First-principles data

r2SCAN run on cubic Y₂O₃ [Ia3̄], Hf substituting for Y adjacent to Al substituting for Y (Hf_{Y}–Al_{Y}), charge 0, C1 symmetry, local vibrational mode: the 2nd highest of 2 found about its light atoms, mainly a stretch of O-Al (remark: its lab check passed, but had no case like this) finished: harmonic wavenumber shift Δν for ¹⁸O-for-¹⁶O substitution at one oxygen atom 1.81 Å from the defect's aluminum = -18.7 cm⁻¹